C51S (R3), (10-11) surface by r2SCAN meta-GGA (remark: may be polar) => surface energy σ 3.01 J m⁻²
Ba<sub>6</sub>WO<sub>6</sub>F<sub>6</sub> (R-3), (3-1-21) facet by r²SCAN+rVV10 => surface energy σ 0.54 J m⁻²
Ba<sub>3</sub>Ni<sub>2</sub>Ge<sub>2</sub>S<sub>3</sub> (I4/mmm), (0 0 1) facet, spin-restricted by r²SCAN+rVV10 => surface energy σ 0.44 J m⁻²
TiCoZn2 (I4/mmm), (112) surface by r2SCAN meta-GGA (remark: perhaps lowered by a distortion) => surface energy σ 1.83 J m⁻²
Sc7Ti22TaW3N33 (P1), (110) surface by r2SCAN meta-GGA => surface energy σ 2.18 J m⁻²
intermetallic Na<sub>2</sub>LiPd<sub>2</sub> (I4/mmm), (0 0 1) facet by r2SCAN meta-GGA => surface energy σ 0.21 J m⁻²
Ca12Hf5GeO24 (P-1), (110) surface by r2SCAN meta-GGA => surface energy σ 0.97 J m⁻²
monoclinic ZrO2 (P21/c), (110) surface by r2SCAN meta-GGA => surface energy σ 1.46 J m⁻² [measured: ZrO2 (monoclinic, P21/c): mean surface energy = 3.4 J/m² (surface enthalpy, anhydrous surface, averaged over facets, calorimetry on nanoparticles)]
Ho<sub>3</sub>Cu<sub>3</sub>AlSi<sub>2</sub> (holmium copper aluminum silicide) (P-62m), (11-21) facet by r2SCAN meta-GGA => surface energy σ 1.46 J m⁻²
LaYCoAlO<sub>6</sub> (P2<sub>1</sub>), (0 1 2) facet, spin-restricted by r2SCAN meta-GGA (remark: may be polar) => surface energy σ 1.82 J m⁻²
Mo<sub>3</sub>NiGe<sub>4</sub> (molybdenum nickel germanide) (R3), (11-20) facet, spin-restricted by DFT (PBEsol) => surface energy σ 1.82 J m⁻²
GdY<sub>17</sub>FeGa<sub>5</sub>O<sub>36</sub> (Cm), (3 1 -1) facet by r2SCAN meta-GGA (remark: may be polar) => surface energy σ 1.32 J m⁻²
Th<sub>3</sub>P<sub>4</sub> (thorium phosphide) (I-43d), (2 1 1) facet by r2SCAN meta-GGA (remark: may be polar) => surface energy σ 1.31 J m⁻²
ordered Sr<sub>0.5</sub>Ca<sub>0.5</sub>I<sub>2</sub> (P2<sub>1</sub>2<sub>1</sub>2<sub>1</sub>), (3 1 0) facet by r²SCAN+rVV10 => surface energy σ 0.31 J m⁻²
MgZnHfO<sub>4</sub> (magnesium zinc hafnium oxide) (P4<sub>1</sub>22), (1 1 0) facet by r2SCAN meta-GGA (remark: may be polar) => surface energy σ 1.83 J m⁻²
InSn2Te2I (Cmcm), (041) surface by r²SCAN+rVV10 => surface energy σ 0.28 J m⁻²